First-principles data

formula & symmetry & theory & density [g/cm³] & energy above competing phases [meV/atom] & cohesive energy [eV/atom] \\
\hline
CeHf2ON3 & No. 62 & r²SCAN & 10.08 & 74 & 7.12 \\